DFT results

We ran r2SCAN + spin-orbit coupling on hexagonal BF10PSr (space group P-62m, hexagonal) and found that its valence-band spin splitting Δ_v is 0.00 meV and its SOC-induced conduction-band spin splitting is 0.00 meV.